Crystal  Space group  Case  Method  Remark  Result
TaNbRu2Co2  Imm2, orthorhombic  -  r2SCAN  -  electronic DOS in a window of about ±0.2 eV centered on the Fermi energy 1.299 states/eV per atom
Sr3CaO  Pm-3m, cubic  -  r2SCAN  -  electronic DOS in a window of about ±0.2 eV centered on the Fermi energy 0.508 states/eV per atom; Hill shear modulus 11.84 GPa; Young's modulus (Voigt–Reuss–Hill average) 31.00 GPa; elastic constant C11 30.88 GPa; elastic constant C12 25.19 GPa; elastic constant C44 27.30 GPa
Sc2C  P-3m1, trigonal  -  r2SCAN  -  electronic DOS in a window of about ±0.2 eV centered on the Fermi energy 0.770 states/eV per atom; mean Fermi velocity ⟨v_F⟩ 2.187 10⁵ m/s
AlAgF6  R-3  -3% uniaxial strain along [0001], other dimensions held  r2SCAN  doubtful: the average over energy may be far from the value at the Fermi level itself, and can even change the other way  electronic DOS in a window of about ±0.2 eV centered on the Fermi energy 1.332 states/eV per atom